1. V_O near the interface of orthorhombic Hf₀.₅Zr₀.₅O₂ with its (100) face on amorphous Al₂O₃, d = 4.2 Å from interface 1 into a-Al₂O₃, local coordination 3 × Al: TASK (remark: one site in one model; not converged with the cell's size; a lower structure may be missing; the same calculation in HSE06 missed its lab check) transition level above valence band of orthorhombic Hf0.5Zr0.5O2 (+2/0) 3.64 eV
2. CH₃OH + Cl → CH₃O + HCl reaction with all species adsorbed on Rh(100): harmonic transition-state theory on RPBE//rev-vdW-DF2 (remark: freeing the products takes more than this barrier; the path's real top is probably higher; only an estimate, as no saddle converged; a reactant or product has no intact minimum) log10 of the forward rate constant in s⁻¹ (200 °C, per site at unit coverages) 2.2, log10 of the forward rate constant in s⁻¹ (300 °C, per site at unit coverages) 4.3, log10 of the forward rate constant in s⁻¹ (400 °C, per site at unit coverages) 5.7
3. H_i near the interfaces of the ZrO₂/SiO₂/Si(001) stack, first SiO₂/ZrO₂ interface (no. 2), 0.4 Å into the amorphous ZrO₂, 1 O bonding in the +1 charge state, 2 Zr bonding in the -1 charge state: TASK (remark: one site in one model; includes a wider rearrangement of the stack; its depth differs with its charge; the same calculation in HSE06 missed its lab check) transition level above valence band of Si (+1/-1) 0.11 eV
4. F-terminated Si(100)-(2×1) (one F per dimer atom), one impact of a neutral 50 eV Ar atom, incident at 55° from the normal, on a line that passes 1.84 Å from F 1.5 Å above the top and 1.23 Å from F 1.5 Å above the top, slab at 0 K: r2SCAN molecular dynamics (remark: not checked against measurements; one trajectory, not a mean) kinetic energy of the reflected Ar 0.74 eV, share of its energy that the reflected Ar keeps 1.5 %, kinetic energy of the F ejected from the front 3.81 eV, exit angle of the F ejected from the front (from the normal) 59 degrees, exit angle of the reflected Ar (from the normal) 24 degrees, scattering angle of the reflected Ar (from its incident direction) 102 degrees
5. gaseous CF3SF5, name: trifluoromethylsulfur pentafluoride: binary-encounter-Bethe (BEB) theory on G0W0 levels//ωB97X-D3(BJ) (remark: not checked against measurements) total electron-impact ionization cross section at 200 eV 12.1 Å², total electron-impact ionization cross section at 500 eV 8.15 Å², total electron-impact ionization cross section at 1000 eV 5.24 Å²
6. a-InZnO (In:Zn = 1:5), Zn atom (neighbours O at 1.97, 2.00 and 2.02 Å; nearest metal Zn at 2.72 Å; 1.91 Å from the defect) with the most spin in its sphere at an O vacancy with one H 2.1 Å away (charge 0; as H on metal; the missing O was bonded to 4 Zn; the metals nearest to the vacant site are Zn at 1.9 Å, Zn at 2.0 Å, Zn at 2.1 Å, Zn at 2.4 Å and Zn at 2.7 Å): HSE06 on r2SCAN geometries (remark: a learned potential made the glass; it may ionize in a larger cell; this form is never the stable one in HSE06) net s spin on the atom (in its PAW sphere) 0.072 electrons, net p spin on the atom (in its PAW sphere) 0.051 electrons, net d spin on the atom (in its PAW sphere) 0.000 electrons
7. gaseous SnCpCl3, name: trichloro(cyclopentadienyl)tin: G0W0@ωB97X-D3(BJ)//ωB97X-D3(BJ) binding energy of occupied level 1 (counted from the highest, with levels of like energy grouped) 9.2 eV
8. bilayer of GaSe-type Ga2SSe (S-Ga-Ga-Se from the bottom) on SnS2 in AbC AccA stacking, stacking order: bottom → top, anions: uppercase, in-plane lattices: strained to match: r2SCAN+rVV10 (remark: not checked against measurements) valence band maximum relative to the vacuum above (at 0.21 of the way from Γ to K) -6.086 eV, share of the valence band maximum on layer 1 from the bottom 8 %, share of the valence band maximum on layer 2 from the bottom 92 %, conduction band minimum relative to the vacuum above (at M) -4.924 eV, share of the conduction band minimum on layer 1 from the bottom 98 %, share of the conduction band minimum on layer 2 from the bottom 2 %